First-principles data

amorphous InGaZnO4 of low density (5.53 g/cm³), O atom (bonded to 1 In, 1 Ga and 1 Zn; 2.62 Å from the defect) at an O vacancy holding two H (charge 0; as two H on metals; the missing O was bonded to 2 In and 1 Zn; nearest metals In at 2.0 Å, Zn at 2.1 Å, In at 2.1 Å, Zn at 3.6 Å and Zn at 3.6 Å) / r2SCAN (remark: such values missed their lab check; a learned potential made the glass) / nuclear quadrupole coupling constant C_Q of ¹⁷O: 4.08 MHz / asymmetry parameter η of the electric field gradient tensor: 0.36